First-principles data

When a carbon substitutional on sulfur (CS) (4-fold site) in Chevrel-phase Mo$_{3}$S$_{4}$ (1 in every 16 substituted) is calculated with DFT-LDA (remark: doubtful: it includes the strain energy of another functional's geometry), the substitution energy is 3.71 eV. When the (010) surface of Li2S (Pnma) (7.5 Å film) is calculated with GGA-PBEsol, the ionisation energy is 4.77 eV. We ran HSE on a (11$\bar{2}$0)-oriented trigonal Zn$_{2}$BaSb$_{2}$ surface (#164) (slab thickness = 4.5 Å) and found that its ionisation energy is 4.13 eV. When a two-dimensional crystal of monoclinic ordered Hf$_{0.5}$Ti$_{0.5}$TaSe$_{4}$ (#8) (2 monolayers) is calculated with rVV10, the electron work function is 5.14 eV.